DFT results

Compound & Symmetry & System & Method & Calculated E$_{g}$ [eV] \\
\hline
tetragonal Sn$_{2}$AuPt$_{9}$ & #123 & +2% biaxial strain in the (001) plane & HSE06 & 0.0 \\